1. two-atom system of uncharged Zn and Sr in free space, lowest electronic state found, positive if the Sr end is positive: scalar-relativistic r2SCAN dipole moment function μ(R) at R = 0.25 Å -0.70 D, dipole moment function μ(R) at R = 0.3 Å 7.42 D, dipole moment function μ(R) at R = 0.35 Å 6.97 D, dipole moment function μ(R) at R = 0.4 Å 4.31 D, dipole moment function μ(R) at R = 0.45 Å 2.14 D, dipole moment function μ(R) at R = 0.5 Å 1.58 D
2. O-site N in amorphous Ga-Zn mixed oxide ([Ga]:[Zn] = 1:5), at an O site originally bonded to Zn at 1.88 Å, Zn at 1.90 Å, Ga at 1.98 Å, Fermi level at the conduction band minimum, against ½N2 and ½O2: HISS (remark: a learned potential made the glass; not checked against measurements, and a related check on crystals missed; a single hole may be bound too weakly; one site in one model) ΔE_f (charge 0) 4.69 eV
3. Si(110) covered with hydrogen except at the reacting site, band of the bend of SiH bonded to Ge and two Si (2 modes per cell) at the reacting site after the step SiH2Cl2(g) → SiH2Cl* + Cl* (at two bonded surface atoms (bare Ge and bare Ge)), 1.3 nm² cell: PBEsol (remark: not checked against measurements; the product may have lower forms) out-of-plane IR intensity per cell 1.7 km/mol
4. reaction Rh(cod)(Cp)* + O* → Rh(Cp)* + cyclo[CH(O)CH2CH2CHCHCH2CH2CH]* on Rh(111), cod: 1,5-cyclooctadiene: harmonic transition-state theory on rev-vdW-DF2 (remark: this method missed its lab check on barriers; the path may rise further; only an estimate, as no saddle converged) 200 °C forward rate constant per site at unit coverages, log10(k/s⁻¹) 0.8, 300 °C forward rate constant per site at unit coverages, log10(k/s⁻¹) 2.8, 400 °C forward rate constant per site at unit coverages, log10(k/s⁻¹) 4.2, log10 of the backward rate constant in site⁻¹ s⁻¹ at 300 °C and unit coverages -2.2
5. polar orthorhombic HfO₂ (space group 29) with a cation-site Ti fraction of 6.25%, (111) film at -2% biaxial strain, one quasi-random Hf30Ti2O64 cell, single domain, axis 1 the long one and 3 along the polarization as counted from fluorite: PBEsol (remark: not checked against measurements) piezoelectric modulus d33,f of a laterally clamped film along the surface normal -1.94 pm/V
6. amorphous mixed oxide of indium, gallium and zinc in the atomic proportions 1:2:1, O atom (bonded to 2 Ga and 1 Zn at 1.85 to 1.95 Å), defect-free, quenched sample 3: LAK on r2SCAN geometries (remark: such values missed their lab check; a learned potential made the glass) ¹⁷O quadrupolar coupling constant C_Q 4.82 MHz
7. BI₃(a) → BI₂(a) + I(a) on the Cu(111) facet: harmonic transition-state theory on r2SCAN+rVV10//rev-vdW-DF2 (remark: the same calculation in rev-vdW-DF2 missed its lab check on barriers) decadic logarithm of the forward rate coefficient in s⁻¹ at 200 °C 12.4, decadic logarithm of the forward rate coefficient in s⁻¹ at 300 °C 12.4, decadic logarithm of the forward rate coefficient in s⁻¹ at 400 °C 12.4, log10 of the backward rate constant in site⁻¹ s⁻¹ at 300 °C and unit coverages 8.3, base-10 logarithm of the reactive sticking coefficient at 300 °C 0.0
8. diamond (C), As_C, charge +1: HSE06 (partly with r2SCAN force constants) + T-matrix (remark: not checked against measurements; from a small supercell, whose images affect the defect strongly) frequency of resonant phonon scattering 9.1 THz
9. β-Si₃N₄, Cr_Si, net spin 2 μB at charge 0 and 3 μB at charge -1: HSE06 + one-dimensional multiphonon theory (remark: from an extrapolated curve; other routes probably dominate; depends on where the coupling is taken; such values missed their lab check badly, and real capture can be far faster) direct MPE hole capture cross section at 300 K (initial charge -1) 8e-22 cm², direct MPE hole capture cross section at 150 K (initial charge -1) 8.1e-22 cm², direct MPE hole capture cross section at 450 K (initial charge -1) 1.6e-21 cm², C_p (300 K, direct multiphonon capture, defect charge q = -1 before capture) 9.3e-15 cm³/s, local Arrhenius activation energy of the cross-section for capturing a hole at charge -1, near 300 K 0.03 eV
10. β-Ga₂O₃, (V_O + C_O) complex, charge +2, on the O site with 4 Ga at 1.87 to 2.08 Å and the O site with 3 Ga at 1.84 to 1.94 Å, atom: O with 1 C at 1.57 Å and 2 Ga at 1.94 to 1.96 Å, 1.6 Å from the defect: r2SCAN ΔSCF (remark: such values missed their lab check) ΔE_B(O 1s) relative to the same site in the perfect lattice 2.37 eV, ΔE_B(O 1s) relative to the perfect-crystal O site average 2.49 eV, O 1s initial-state CLS vs. the equivalent site in defect-free bulk 2.77 eV, final-state contribution to the O 1s core-level shift relative to the same site in the perfect crystal -0.40 eV
11. Ge-Ge bond oxidation by aqueous H₂O₂ in wet etching of germanium (modeled as a GeH(GeH₃)(OH)-GeH₃ cluster), 3 further explicit waters, etchant at 1 mol/L, multistep oxidation: LC-ωPBE-D3(BJ)/SMD//B3LYP-D4 (remark: this method missed its lab check) ΔG(separated reactants → reactant complex) at 25 °C 22.1 kJ mol⁻¹, relative Gibbs free energy of TS1 (Ge-O bond forming and 2 H transfers, 25 °C, separated reactants set to zero) 108.6 kJ mol⁻¹, free energy ΔG of the reaction intermediate referenced to infinitely separated reactants (adduct, 25 °C) 99.0 kJ mol⁻¹, relative Gibbs energy of TS2 at 25 °C (forming Ge–O, breaking Ge–Ge and O–O, separated reactants = 0) 173.1 kJ mol⁻¹, free energy of the product complex with respect to the isolated reactants at 25 °C -354.5 kJ mol⁻¹
12. amorphous mixed oxide of indium, gallium and zinc in the atomic proportions 1:4:1, O atom (bonded to 2 Ga and 1 Zn; 3.23 Å from the defect) at an O vacancy holding one H (charge +1; as H on metal; the missing O was bonded to 1 In and 2 Ga; nearest metals Ga at 1.7 Å, Ga at 1.9 Å, In at 2.2 Å, Ga at 3.4 Å and In at 3.4 Å): r²SCAN (remark: such values missed their lab check; a learned potential made the glass) ¹⁷O quadrupolar coupling constant C_Q 5.45 MHz, asymmetry parameter η of the electric field gradient tensor 0.39
13. a shorted capacitor of tetragonal (P4mm) BaTiO3 (001) between Al(001) electrodes, 17 cation planes thick, ending in BaO, fcc Al strained to fit the film, abrupt single-domain model, planes counted from the interface that the polarization points away from: r2SCAN+rVV10 (remark: not checked against measurements; an electrode reconstructed) electronic density of states D(E_F) in cation layer 7 0.0084 per eV per cation, electronic density of states D(E_F) in cation layer 8 0.81 per eV per cation, electronic density of states D(E_F) in cation layer 9 0.013 per eV per cation, electronic density of states D(E_F) in cation layer 10 1.1 per eV per cation, electronic density of states D(E_F) in cation layer 11 0.015 per eV per cation, electronic density of states D(E_F) in cation layer 12 1.0 per eV per cation
14. gas-phase dissociative ionization e⁻ + SiH(NHtBu) → SiH⁺ + NHtBu + 2 e⁻: B2GP-PLYP-D3(BJ)//ωB97X-D3(BJ) (remark: not checked against measurements) 0 K thermochemical threshold energy 12.18 eV
15. the aqueous cleavage of the Si-N bond of SiF3-N(SiH3)2 (a cluster model of silicon nitride) by HF with acetic acid, 3 further explicit waters, etchant at 1 mol/L, its parts already together, associative path: LC-ωPBE-D3(BJ)/SMD//B3LYP-D4 (remark: this method missed its lab check; the change with temperature is unreliable; ωB97M-V's Si-N barriers are far below those from measured etch rates) log10 k (Eyring, per bond, k in s⁻¹, 80 °C, 1 M preassociated etchant) 6.9
16. a Si dangling bond (backed by three Si) with added Cl near the interface of HfO2 on Si(001), 0.7 Å into the Si from interface 2, the lower (001) face of Si against HfO2: r²SCAN (remark: one site in one model; shallow levels aren't counted; a lower structure may be missing; the passivant also bonds to other atoms) charge state stable for all Fermi levels in the Si band gap 0.00 e
17. AlN(0001) with every outermost Al atom capped, 75% by NH₂ and 25% by NH₃, reaction N-H* + Mo(cht)(CO)3 → N-Mo(CO)3(cht·H)* (Mo(cht)(CO)3 = tricarbonyl(cycloheptatriene)molybdenum), 1.00 nm² cell: r2SCAN+rVV10 (remark: the polar slab has an unscreened field) H–C separation at the saddle point for the bond that forms 1.21 angstrom, Mo–N separation at the saddle point for the bond that forms 4.17 angstrom, d_TS(N–H) of the bond cleaved in the reaction 1.63 angstrom, lower bound on the magnitude of the imaginary vibrational frequency at the transition state 193 1/cm
18. dissociative ionization of gaseous GeHI into GeH + I⁺ + 2 e⁻ by electron impact: B2GP-PLYP-D3(BJ)//ωB97X-D3(BJ) (remark: not checked against measurements) 0 K thermochemical threshold energy 13.10 eV
19. gas-phase reaction AlCl(OiPr)2 → AlCl(OiPr) + OiPr: a collision-limit estimate on ωB97M(2)//PBE0-D3(BJ) (remark: not checked against measurements) upper-limit estimate of log10(k_∞ / s⁻¹) at T = 200 °C -32.8, upper-limit estimate of log10(k_∞ / s⁻¹) at T = 300 °C -23.5, upper-limit estimate of log10(k_∞ / s⁻¹) at T = 400 °C -17.0
20. TiO₂ (anatase, 8 f.u.) with Ti partially replaced by 1 Al and 1 P, lowest arrangement found, stress-free, space group P1, the ideal anatase cell's axes a ≤ b, single domain at 0 K and fixed strain: PBEsol (remark: the same calculation in r2SCAN+rVV10 missed its lab check; the cell is polar, so this may be a frozen ferroelectric's response) avg. static dielectric constant κ 31.4, static k-value in the a direction 32.2, b-axis static dielectric constant 42.4, static ε_r along c 19.6
21. amorphous mixed oxide of indium, gallium and zinc in the atomic proportions 2:2:1, Ga atom (bonded to 4 O at 1.82 to 1.87 Å), defect-free, quenched sample 3: r²SCAN (remark: such values missed their lab check; a learned potential made the glass) ⁷¹Ga NMR quadrupolar coupling parameter C_Q -12.4 MHz, asymmetry parameter η of the electric field gradient tensor 0.30
22. saddle-point configuration for an inward F hop at the (Al,Rh)-terminated RhAl(110) surface, 1.3 F atoms/nm², between its most stable site on the surface and that 2.15 to 4.3 Å deep: rev-vdW-DF2 h_F above the clean-surface top atomic plane -2.90 angstrom, F–Al NN distance 1.85 angstrom, F–Rh NN distance 2.07 angstrom, F Bader charge -0.96 e
23. Pd₂Al₃ (P3̄m1), 0.2 at.% excess Pd: r2SCAN + transition-state theory with r2SCAN vibrations (remark: this method missed its lab check on diffusion in compounds; a lower path may exist) in-plane (basal) diffusion activation energy Q at 300 °C for net transport of entire formula units (not tracer diffusion) 2.21 eV, log10 of the mass-transport (not tracer) diffusion coefficient of whole formula units in cm²/s at 100 °C in the basal plane -32.1, log10 of the mass-transport (not tracer) diffusion coefficient of whole formula units in cm²/s at 300 °C in the basal plane -21.7, log10 of the mass-transport (not tracer) diffusion coefficient of whole formula units in cm²/s at 400 °C in the basal plane -18.8, basal-plane Arrhenius prefactor of the formula-unit diffusivity for net mass transport, non-tracer 0.005 cm²/s, ΔV* of the net-transport diffusivity of whole formula units (not tracer), in the basal plane 0.24 atomic volumes
24. Hf-site co-substituted SrHfO₃ perovskite (1 Ga + 1 Nb, 8-f.u. cell), lowest arrangement found, stress-free, space group P-1, pseudocubic axes a ≤ b ≤ c: r2SCAN+rVV10 (remark: this method missed its lab check) soft-mode wavenumber along a 251 1/cm, soft-mode frequency (E ∥ b) 187 1/cm, polar soft-mode frequency ω_SM along c 194 1/cm, soft-mode fraction of the ionic dielectric tensor component ε_ion,aa 0.10, Δε_soft/ε_ion along b 0.13, relative contribution of the soft mode to the lattice dielectric constant along c 0.14